DFT results

epsilon-TaN in P6̄2m; r2SCAN meta-GGA; ρλ product along [001] 39.12 10⁻¹⁶ Ω m²
alpha-Zr; DFT (PBEsol); ρλ product along [001] 9.520 10⁻¹⁶ Ω m²